DFT results

At the DFT (PBEsol) level, elpasolite Cs2AgSbCl6 (applied [110]–[001] shear of +1.8%) (remark: doubtful) shows an average electron effective mass of 0.35 m_0.
According to DFT (PBEsol), LuCoMnSi2 (I-4m2) (at the lattice parameters of PrCoMnSi2) has a near-Fermi-level density of states (DOS, window half-width ≈ 0.2 eV) of 0.821 states/eV per atom, a spin polarization near EF of -45.40 % and a maximum spin magnetic moment on a single atom of 0.962 μB.
At the DFT (PBEsol) level, W6Ag (Fmmm) shows a formation energy per atom of 0.18 eV/atom.
In the lab, HfC (NaCl type, Fm-3m) shows a Debye temperature of 549 K (calorimetric). At the DFT (PBEsol) level, HfC (P6_3/mmc) (NiAs-type input structure) shows a polycrystalline longitudinal sound velocity of 5.821 km/s, a transverse wave speed cT in a polycrystalline solid of 3.387 km/s and an elastic Debye temperature θD of 476.9 K.
At the DFT (PBE) level, an atomically thin sheet of AgBP2S6 (both in-plane lattice constants changed by -1.5%) shows a lowest zone-center optical phonon frequency (negative if imaginary) of 43.31 cm-1.
Experimentally, unstrained FeP (Pnma) has an ordered moment of 0.37 μB (for Fe, 4.2 K, Fe II site). According to DFT (PBE), MnP-type FeP (applied [010]–[001] shear of +3.38%) has a maximum spin magnetic moment on a single atom of 0.627 μB.
At the PET-MAD-S 1.6 (machine-learned potential) level, cubic perovskite CsCaF3 shows a cell volume per atom of 18.4 Å³ per atom.
According to DFT (PBEsol), a sheet of SnGeSe2 (+1.6% uniaxial strain in its plane, at right angles to a shortest lattice vector) has a cell parameter a of 4.039 Å, a b-axis lattice constant of 4.301 Å, a mean nearest-neighbour distance of 2.599 Å, a separation of the outermost nuclei along the surface normal of 2.669 Å, a minimum first-shell coordination distance d_min of Se of 2.519 Å and a longest Se bond length in the first coordination shell of 3.081 Å.